First-principles data

Crystal, System, Functional, WF [eV]
PtAuGa2, "thin film exposing the (110) face, ~9 Å thick, indexed on the ordered crystal's axes", r²SCAN, 4.28